Calculated properties

Ba2MgSeO6 in Fm-3m / SevenNet-l3i5 (machine-learned potential) / average volume per atom 13.2 Å3/atom
Be2ZnTe3 in Cc, (010) surface, 12.2 Å film / MACE-MPA-0 (machine-learned potential) / surface energy γ 0.29 J/m^2
scheelite calcium tungstate / HSE06 hybrid DFT / theoretical maximum gap around the Fermi energy 5.830 eV / theoretical E_LUMO − E_HOMO 5.830 eV
Zn5S4Te(100) surface in I-4, d_slab = 8.7 Å / HSE06 hybrid DFT / theoretical lowest direct band-gap energy E_dir 2.789 eV